Calculated properties

Q: What does PW91 give for Hf4C3N (Pm-3m) (remark: doubtful: it includes the strain energy of another functional's geometry)?
A: The enthalpy of mixing ΔH_mix from the Fm-3m end members HfC and HfN is -60.69 meV atom⁻¹.

Q: What does GGA-PBE give for Hf4CN3 (Pm-3m) (remark: doubtful: it includes the strain energy of another functional's geometry)?
A: The enthalpy of mixing ΔH_mix from the Fm-3m end members HfC and HfN is -48.41 meV atom⁻¹.